First-principles data

| crystal | system | functional | remark | result |
|---|---|---|---|---|
| Si(111):H with one H per top Si | etch step (*Si)SiF3 → *SiF + SiF2(g) (SiF2 leaving), 1.15 nm² cell | r2SCAN+rVV10 | - | r(Si-F) at the TS, bond formed 1.86 Å; silicon-fluorine distance in the transition-state geometry, for the bond that breaks 1.85 Å; Si–Si distance at the saddle point, bond broken by the reaction 2.60 Å; lower bound on the magnitude of the transition-state imaginary frequency 152 cm-1 |
| Si0.5Ge0.5(100)-(2×1) with one F per dimer atom | etch step (*Ge)SiF3 + HF(g) → *GeH + SiF4(g) (HF breaking the last Si-Ge back bond; once the site has reacted with 2 F2), at a site where one Si atom starts bonded to F at 1.56, F at 1.59, F at 1.59, Ge at 2.36 Å, 1.22 nm² cell | r2SCAN+rVV10 | one random arrangement of the alloy; other bonds change too; the saddle covers only a later part of the step | r(Si-F) at the TS, bond formed 1.84 Å; r(Ge-H) at the TS, bond formed 1.88 Å; fluorine-hydrogen distance in the transition-state geometry, for the bond that breaks 1.12 Å; silicon-germanium distance in the transition-state geometry, for the bond that breaks 3.69 Å; lower bound on the magnitude of the transition-state imaginary frequency 359 cm-1 |
| amorphous SiO2 with 4.1 OH per nm² | etch step (*O)3SiF + COF2(g) → (*O)2SiF2 + *OCOF (COF2 breaking the Si-O back bond), at the Si that starts bonded to F at 1.58, O at 1.60, O at 1.61 and O at 1.63 Å, whose 1.63 Å bond breaks, 1.45 nm² cell | r2SCAN+rVV10 | one patch of a glass that a learned potential made; one site of one small amorphous model; the reference surface relaxed to a lower form; the surface is metastable, as it has a lower form | Si-F distance at the transition state (a bond that the reaction forms) 1.89 Å; O-C distance at the transition state (a bond that the reaction forms) 1.66 Å; fluorine–carbon separation in the transition state for the bond that breaks 1.64 Å; silicon–oxygen separation in the transition state for the bond that breaks 1.79 Å; TS imaginary frequency (lower bound) 304 cm-1 |